crystal & case & method & remark & difference in gas-referenced transition-state energy between the covered and clean surfaces (covered − clean) [eV] \\
\hline
the reaction CH3OH* → CH3O* + H* on Rh(111) precovered with 1.9 (Cp) per nm² & 1.57 nm² cell & rev-vdW-DF2 & this method missed its lab check on clean surfaces' barriers; it binds differently on the clean surface; the clean surface's cell may differ in width & -0.04 \\
Ru(CO)$_4$* dissociation into Ru(CO)$_3$* and CO* on O-precovered Ru(0001) (5.9 O/nm²) & 1.02 nm² cell & r2SCAN+rVV10//rev-vdW-DF2 & the same calculation in rev-vdW-DF2 missed its lab check on clean surfaces' barriers; the layer rearranges into a higher form than its reference, and a lower one may exist; the clean surface's value is doubtful & 1.15 \\
Langmuir–Hinshelwood step MoO$_2$Cl$_2$* + Al* → MoO$_2$Cl* + AlCl* on the (321) surface of Mo precovered with 5.4 Al per nm² & 1.11 nm² cell & RPBE//rev-vdW-DF2 & - & 1.60 \\